{"formula": "Zr2Cu2AgNaS6", "sg": "C2/m", "case": "superlattice, 2/2 stacking", "xc": "PBEsol", "enthalpy of formation [eV atom⁻¹]": -1.0}
{"formula": "Cd4SSeTe2", "sg": "I-4", "xc": "r²SCAN", "V/N [A^3/atom]": 31}
{"formula": "YSe2", "sg": "Immm", "xc": "LDA", "remark": "doubtful: it includes the strain energy of another functional's geometry", "enthalpy of formation [eV atom⁻¹]": -1.6}
{"formula": "CaLaSe2", "sg": "P4/mmm", "xc": "HSE12", "computed bandgap [eV]": 0.0}
{"formula": "Y2TaNbO8", "sg": "P2/c", "case": "2 + 2 superlattice", "xc": "r²SCAN", "mass density [g/cc]": 6.521, "mean nearest-neighbour distance [Å]": 1.959, "lattice parameter along the a axis [Å]": 5.315, "b lattice parameter [Å]": 10.98, "lattice parameter c [Å]": 5.077, "lattice angle β of the conventional cell [deg]": 94.86}
{"formula": "RhCoNb6", "sg": "Pm-3", "case": "superlattice, 1/1 stacking", "xc": "PBEsol", "N(E) within ~0.4 eV of EF [states/eV per atom]": 0.969}
{"formula": "ZnCdC2N4", "sg": "P-3m1", "case": "3 + 3 superlattice", "xc": "PBEsol", "remark": "doubtful", "direction-averaged hole mass mh (harmonic mean) [m₀]": 0.693}
{"formula": "TaNbCr3Co", "sg": "P2/m", "case": "1 + 1 superlattice", "xc": "AM05", "computed bandgap [eV]": 0.0}
{"formula": "AlLaSe2", "sg": "Pm", "xc": "r2SCAN+D3(BJ)", "computed bandgap [eV]": 0.5}
{"formula": "SnCo2Cu", "sg": "P4/mmm", "xc": "SevenNet-l3i5 (machine-learned potential)", "elastic tensor component C44 [GPa]": 88.32, "largest normal-mode wavenumber at the simulation cell's Brillouin-zone center [cm⁻¹]": 255.9, "Poisson's ratio from the Hill-averaged bulk and shear moduli": 0.334, "longitudinal wave velocity of the polycrystalline aggregate [km/s]": 4.987, "vt (polycrystal) [km/s]": 2.487, "elastic-constant Debye temperature TD [K]": 350.0}
{"formula": "CsGdS2", "sg": "R-3m", "xc": "PBEsol+SOC", "magnetic moment [μ_B/atom]": 1.7}
{"formula": "TiVB2", "sg": "Pmc21", "case": "1 + 1 superlattice", "xc": "MS1", "remark": "doubtful: it includes the strain energy of another functional's geometry", "enthalpy of formation [eV atom⁻¹]": -0.8}
{"formula": "Fe2CuCo2NiCdGa", "sg": "P-4m2", "case": "2 + 2 superlattice", "xc": "r²SCAN", "computed bandgap [eV]": 0.0}
{"formula": "AgGaSeS", "sg": "P-4m2", "case": "2 + 2 superlattice", "xc": "r²SCAN", "incompressibility [GPa]": 63}
{"formula": "Mg4Ca2Se3S3", "sg": "P2/m", "case": "superlattice, 1/1 stacking", "xc": "PET-OMat-S+D3(BJ) (machine-learned potential)", "V/N [A^3/atom]": 20}
{"formula": "Zn2SeS", "sg": "P-4m2", "case": "2 + 2 superlattice", "xc": "HSE06", "V/N [A^3/atom]": 22}
{"formula": "Al2CuLiSe2S2", "sg": "C2", "case": "superlattice, 1/1 stacking", "xc": "TASK", "computed bandgap [eV]": 3.1}
{"formula": "MnSeTe", "case": "sheet, two layers, parallel, Se over Te", "xc": "HSE06", "remark": "doubtful", "vacuum work function [eV]": 4.9}
{"formula": "NiPtSi", "sg": "P4/nmm", "xc": "r²SCAN", "enthalpy of formation [eV atom⁻¹]": -0.7}
{"formula": "A15 Nb3Si", "sg": "Pm-3n", "xc": "MVS", "N(E) within ~0.4 eV of EF [states/eV per atom]": 1.066}
{"formula": "GaAuCu2Se4", "sg": "I-42m", "xc": "HSE06", "computed bandgap [eV]": 0.0}
{"formula": "IrFe3Ti2Hf2", "sg": "P4mm", "case": "superlattice, 2/2 stacking", "xc": "LDA", "remark": "doubtful: the cells may be in different spin or electronic states, so their differences needn't come from the stated change", "N(E) within ~0.4 eV of EF [states/eV per atom]": 0.739, "maximum local spin moment [Bohr magnetons]": 0.000}
{"formula": "RhMnAu2S4", "sg": "P2/c", "case": "superlattice, 2/2 stacking", "xc": "LDA", "magnetic moment [μ_B/atom]": 0.3}
{"formula": "MgAg2SnTe4", "sg": "P-42m", "xc": "r²SCAN", "mass density [g/cc]": 5.378, "mean nearest-neighbour distance [Å]": 2.787, "lattice parameter along the a axis [Å]": 6.415, "lattice parameter c [Å]": 6.520, "average bond length from Ag to its 4 closest atoms [Å]": 2.781}
{"formula": "C15 NbCr2", "sg": "Fd-3m", "xc": "revTPSS", "optical reflectance for 589 nm light [%]": 65.71, "n at 589 nm": 4.872, "extinction coefficient at 589 nm": 4.729, "n at 193 nm": 0.890, "extinction coefficient at 193 nm": 2.846}
{"formula": "CuCo2Ti", "sg": "P4/mmm", "xc": "MACE-MPA-0 (machine-learned potential)", "elastic tensor component C44 [GPa]": 131.0, "Poisson's ratio from the Hill-averaged bulk and shear moduli": 0.303, "longitudinal wave velocity of the polycrystalline aggregate [km/s]": 6.207, "vt (polycrystal) [km/s]": 3.301, "elastic-constant Debye temperature TD [K]": 480.1}
{"formula": "Al2Co2Ti", "sg": "R3m", "xc": "PBEsol", "magnetic moment [μ_B/atom]": 0.2}
{"formula": "SnCdN2", "sg": "I-42d", "xc": "PBEsol", "optical reflectance for 589 nm light [%]": 22.89, "n at 589 nm": 2.657, "extinction coefficient at 589 nm": 0.639, "n at 193 nm": 2.169, "extinction coefficient at 193 nm": 1.207}
{"formula": "ZrHfN", "sg": "P2/m", "xc": "r2SCAN+SOC", "remark": "doubtful: it includes the strain energy of another functional's geometry", "enthalpy of formation [eV atom⁻¹]": -1.4}
{"formula": "AcHFI", "sg": "R3m", "xc": "PET-MAD-S 1.6+D3(BJ) (machine-learned potential)", "enthalpy of formation [eV atom⁻¹]": -2.4}
{"formula": "LuOBr", "case": "sheet, bilayer, 0° twist, Br atop Br", "xc": "r2SCAN+D3(BJ)", "binding energy per unit area between the two layers [J m-2]": 0.180}
{"formula": "PdB", "sg": "Pnma", "xc": "PBEsol", "V/N [A^3/atom]": 10}